Simulation summary

DFT (PBEsol) gives SrGeCl6 in Fm-3m a CBM effective mass of 0.46 m₀.